HSE06-D3(BJ)//r²SCAN+rVV10 predicts that the reaction O-[C5H10F3Si]* + MoCl5 → O-MoCl4* + [C5H10F3Si]Cl at a full inhibitor layer of (dimethylamino)dimethyl(3,3,3-trifluoropropyl)silane (bound by SiMe2(C2H4CF3)(NMe2) + H* → SiC5H10F3* + C2H7N; 2.1 per nm²), less one molecule per cell, on amorphous SiO2 with 4.1 OH/nm² (cell footprint 1.45 nm²) (remark: not checked against measurements; one patch of a glass that a learned potential made; the slab has a lower form) has an apparent barrier (transition state vs. separated reactants) of 1.46 eV, an energy barrier with respect to the adsorbed state of 2.42 eV, a reaction energy from the separated reactants to the adsorbed products of 0.23 eV and a ΔEr for non-interacting reactants going to non-interacting products of -0.12 eV. transition-state theory on optB88-vdW//r²SCAN+rVV10 predicts that the reaction Ru(acac)3 → C15H20O6Ru* + H* (by C-H scission; Ru(acac)3 = tris(acetylacetonato)ruthenium) at a full inhibitor layer of bis(dimethylamino)dimethylsilane (bound by SiMe2(NMe2)2 → SiC6H17N2* + ½ H2; 1.9 per nm²) on clean (0001) surface of ruthenium (10 Pa gas pressure, 1.57 nm² cell) (remark: not checked against measurements; with estimated vibrations) has an Arrhenius activation energy for reaction from the adsorbed state (250 °C) of 0.66 eV, a common logarithm of the forward reaction rate coefficient (per second, from the adsorbed state) at 250 °C of 2.7, a log10(k_−1/s⁻¹) for the reverse step at 250 °C of 6.7 and a log10 of the fraction of impinging molecules that react at 250 °C of -4.3. transition-state theory on r²SCAN+rVV10 predicts that tetrakis(dimethylamido)hafnium adsorbed on a full inhibitor layer of butanethiol (bound by BuSH → C4H9S* + H*; 3.6 per nm²) on adsorbate-free (111) surface of CoSi2 whose outermost trilayer is Si-Co-Si (10 Pa gas pressure, 1.10 nm² cell) (remark: not checked against measurements; with estimated vibrations) has a common logarithm of the fraction of sites occupied by the intact molecule at equilibrium at 250 °C, disregarding reactions of -7.9. r²SCAN+rVV10 predicts that the reaction Hf(NEtMe)4 → Hf(NEtMe)3* + NEtMe* (Hf(NEtMe)4 = tetrakis(ethylmethylamido)hafnium) on amorphous HfO2 with 6.7 OH/nm² (cell footprint 1.19 nm²) (remark: one patch of a glass that a learned potential made) has a Hf-O distance of the bond formed in the reaction, in the product geometry of 2.32 Å and a N-Hf distance of the bond formed in the reaction, in the product geometry of 2.15 Å. optB88-vdW//r²SCAN+rVV10 gives the reaction AlEt3 → C6H14Al* + H* (by C-H scission; AlEt3 = triethylaluminium) at a full inhibitor layer of butanethiol (bound by BuSH → C4H9S* + ½ H2; 6.1 per nm²), less one molecule per cell, on clean (110) surface of tungsten (cell footprint 1.48 nm²) (remark: not checked against measurements; the inhibitors move aside, over an unknown barrier; the reference layer relaxed to a lower form) a reaction energy from the separated reactants to the adsorbed products of -0.33 eV. transition-state theory on optB88-vdW//r²SCAN+rVV10 gives the reaction Ru(cymene)(chd) → Ru(chd)* + cymene* (Ru(cymene)(chd) = (1,3-cyclohexadiene)(p-cymene)ruthenium) on clean (111) surface of platinum (10 Pa gas pressure, 1.07 nm² cell) (remark: r2SCAN+rVV10 missed its lab check on sticking probabilities; from a constrained structure, not a true saddle; its electronic state is in doubt; with estimated vibrations) a log10(k_−1/s⁻¹) for the reverse step at 250 °C of 8.0. transition-state theory on r²SCAN+rVV10 gives the reaction [C4H11Si]* + Ru(tmm)(CO)3 → [C4H11Si]Ru(tmm)(CO)2* + CO (Ru(tmm)(CO)3 = tricarbonyl(trimethylenemethane)ruthenium) at a full inhibitor layer of butylsilane (bound by SiH3(nBu) → SiC4H11* + ½ H2; 5.6 per nm²) on clean TiN (100) facet (10 Pa gas pressure, 1.78 nm² cell) (remark: not checked against measurements; from a constrained structure, not a true saddle; its electronic state is in doubt; other bonds change too; with estimated vibrations) a log10(A / s⁻¹) for the reaction from the adsorbed state at 250 °C of 11.3 and a common logarithm of the forward reaction rate coefficient (per second, from the adsorbed state) at 250 °C of -52.7. transition-state theory on r²SCAN+rVV10 predicts that bis(cyclopentadienyl)ruthenium adsorbed on bare amorphous Al2O3 (1.11 nm² cell) (remark: includes a rearrangement of the surface; one patch of a glass that a learned potential made) has a molecular desorption activation energy from the local Arrhenius slope at 250 °C of 1.08 eV, a log10 of the prefactor of molecular desorption in s⁻¹ at 250 °C of 17.2, a log10 of the molecular desorption rate constant in s⁻¹ at 150 °C of 4.3, a log10 of the molecular desorption rate constant in s⁻¹ at 250 °C of 6.8, a log10 of the molecular desorption rate constant in s⁻¹ at 350 °C of 8.5 and a log10 of the molecular desorption rate constant in s⁻¹ at 450 °C of 9.6.